Computed values

Calculations on NiPtGe2(010) (Pmc2_1, orthorhombic) (18.2 Å thick) with DFT (LDA) yield a DOS within ~0.2 eV of EF of 0.448 states/eV per atom.
Calculations on rock salt NaCl(110) (Fm-3m, cubic) (9.9 Å thick) with PBE+D4 (remark: doubtful: it includes the strain energy of another functional's geometry) yield a surface energy σ of 0.4 J/m^2. Experiment gives NaCl (Fm-3m) a surface energy of 0.3 J/m² (single crystal).
With DFT (PBEsol), we obtain for CrTiC2(11-20) (R-3m, rhombohedral) (8.8 Å thick) (remark: doubtful) a vacuum work function of 4.5 eV.
With PET-OMAD-S (machine-learned potential), we obtain for CdPbSeTe(11-20) (R3m, rhombohedral) (4.3 Å thick) a surface energy σ of 0.2 J/m^2.
Calculations on Ni4CoFe3B4 (Amm2, orthorhombic) with DFT (r2SCAN) yield an average distance from Co to its 15 nearest neighbors of 2.468 Å.
With DFT (PBEsol), we obtain for a bismuth dopant on a tin site (Bi_Sn) (site 2 of 2) in Sn5Li2 (P4/mbm, tetragonal) (doped with 5% bismuth) (remark: doubtful) a DOS within ~0.4 eV of EF of 0.385 states/eV per atom.
With DFT (r2SCAN), we obtain for SnMn2W (Fm-3m, cubic) a Fermi velocity averaged over the Fermi surface of 2.953 10⁵ m/s.
Calculations on Pb substituting for In in Al3InN4 (Pm-3m) (1 in 4) with LAK yield a calculated max. energy gap near EF of 1.554 eV and a calculated ε(lowest unoccupied) − ε(highest occupied) of 0.000 eV.
Calculations on a barium dopant on a cesium site (Ba_Cs) in TaCsTe3 (P6_3/mmc, hexagonal) (1 out of 6) with DFT (PBE) (remark: doubtful: the cells may differ in a second way, such as a distortion that only some of them made, so their differences needn't come from the stated change) yield a DOS within ~0.4 eV of EF of 0.371 states/eV per atom.
Calculations on PtIrMn2 (C2/m, monoclinic) with DFT (LDA) (remark: not the ground state) yield a DOS within ~0.4 eV of EF of 1.238 states/eV per atom, a degree of spin polarisation around EF of 14.32 % and a highest spin moment of any atom of 1.283 μB.
Calculations on a sheet of Ga2SeS (P3m1) (2 layers) with DFT (r2SCAN) yield a calculated bandgap energy of 2.2 eV.
With PBE+D3(BJ), we obtain for Ba3BAsO3 (P63/mmc) a calculated max. energy gap near EF of 1.586 eV and a calculated ε(lowest unoccupied) − ε(highest occupied) of 1.586 eV.
Calculations on a gold dopant on a mercury site (Au_Hg) in a sheet of HgSO4 (1 out of 4) with DFT (PBE) yield a lattice constant a of 5.381 Å, a length of lattice vector b of 6.384 Å, a separation of the outermost nuclei along the surface normal of 3.815 Å, an avg. dopant–NN distance (4 neighbors) of 2.326 Å and a ΔA_atom/A_atom of 1.945 %.
With HSE06@PBE, we obtain for ZnCdS2(11-20) (R3m, rhombohedral) (4.0 Å thick) an E_vac − E_VBM of 6.9 eV.
Calculations on AlGa2InP4 (Cm, monoclinic) with DFT (PBEsol) yield a mean atomic volume of 21 Å³ per atom.
Calculations on CrNaSe2 (R-3m, rhombohedral) with RPBE yield a highest spin moment of any atom of 3.314 μB. When it is measured, the ordered moment is 2.36 μB (for Cr, powder neutron diffraction).